non-crystalline InGaZnO<sub>4</sub>, Zn atom (with a share of the trapped electrons; neighbours O at 1.97, 2.04 and 2.12 Å; nearest metal Ga at 2.42 Å; 1.68 Å from the defect) at an O vacancy (charge 0; the missing O was bonded to 1 In, 1 Ga and 1 Zn; nearest metals Zn at 1.7 Å, Ga at 1.7 Å, In at 2.5 Å, Ga at 2.6 Å and In at 2.9 Å) by LAK ΔSCF on r2SCAN geometries (remark: not checked against measurements; a learned potential made the glass; includes a lasting rearrangement of the glass) => E<sub>B</sub>(Zn 2p) − ⟨E<sub>B</sub>(Zn 2p, defect-free film)⟩ -0.31 eV